Computed values

LuMg2SbO6 [R3]
functional: DFT (r2SCAN)
elastic Debye temperature: 556.8 K

ZnHgCdS3 [P3m1]
functional: DFT (LDA)
elastic Debye temperature: 195.8 K

GeSeO [P31]
functional: DFT (r2SCAN)
elastic Debye temperature: 259.0 K

Mo5Hf [Cmmm], with the lattice vectors of VMo5
functional: hybrid DFT (HSE06)
elastic Debye temperature: 452.5 K

MgAg2I4 [Cmmm]
functional: vdW-DF2
elastic Debye temperature: 146.8 K

PtCoMnHf [Pmmm]
functional: DFT (LDA)
elastic Debye temperature: 322.3 K

SnMnTl2Te4 [I-42m]
functional: hybrid DFT (HSE06)
elastic Debye temperature: 135.6 K

Ga4AuAg2 [C2/m]
functional: DFT-PBEsol
elastic Debye temperature: 161.1 K

LiAs3O8 [C2/m]
functional: DFT-PBEsol
elastic Debye temperature: 394.8 K

Cd3BeMg2Se6 [P3m1]
functional: DFT (r2SCAN)
elastic Debye temperature: 207.9 K

ZrK2F4Br2 [I4/mmm]
functional: hybrid DFT (HSE06)
elastic Debye temperature: 163.3 K

GaRbBr6 [P1]
functional: DFT (r2SCAN)
elastic Debye temperature: 85.89 K

La4SbP2Se [P2/m]
functional: DFT-PBEsol
elastic Debye temperature: 283.6 K

TiCdSO6 [P-31c]
functional: DFT-PBEsol
elastic Debye temperature: 512.1 K

MgBaAsH [P4/nmm]
functional: DFT (r2SCAN)
elastic Debye temperature: 292.6 K

SnCa2Ba [Cmcm]
functional: DFT-PBEsol
elastic Debye temperature: 183.2 K